DFT results

Calculations on the band of the Hf-Cl stretch of Cl bonded to Hf (one mode per cell) at the reacting site after the step O-HfCl3* + H2O → O-HfCl2(OH)* + HCl (earlier: HfCl4 binds at O-H and loses Cl as HCl) on hydroxylated monoclinic ZrO2(-111), with 4.5 bridging OH per nm² (1.3 nm² cell) with r2SCAN+rVV10 (remark: the product may have lower forms; less sure, as it couples to atoms that were held) yield a weight of the assigned motion in the band of 61 %.
With r2SCAN+rVV10, we obtain for the band of the Al-O stretch of OH bonded to two Al (one mode per cell) at the reacting site after the step O-H* + SiMe2(NMe2)2 → O-SiMe2(NMe2)* + HNMe2 on hydroxylated α-Al$_2$O$_3$(0001) slab bearing 15.3 bridging OH per square nanometer of surface (simulation cell of 1.4 nm²) (remark: the product may have lower forms; less sure, as it couples to atoms that were held) a weight of the assigned motion in the band of 61 %.
With r2SCAN+rVV10, we obtain for the band of the Hf-O stretch of O bonded to Hf and Ti (mixed with the Hf-O stretch of OH bonded to Hf; one mode per cell) at the reacting site after the step Hf-O-H* + Ti(OMe)4 → Hf-O-Ti(OMe)3* + MeOH (earlier: HfCl4 binds at O-H and loses Cl as HCl, then H2O replaces the grafted group's Cl with OH, releasing HCl (three times)) on α-cristobalite SiO2(101) with 4.9 single silanols per nm² (1.6 nm² cell) (remark: the product may have lower forms; less sure, as it couples to atoms that were held) a weight of the assigned motion in the band of 54 %.
With r2SCAN+rVV10, we obtain for the band of the bend of CH bonded to two C and Rh (mixed with the in-plane vibration of H bonded to three Rh; the 6th highest in wavenumber of 6 such; 5 modes per cell) at the reacting site before the step C5H5* + H* → CpH (earlier: CpH dissociates at a bond to H) on bare Rh(111) (1.0 nm² cell) a weight of the assigned motion in the band of 71 %.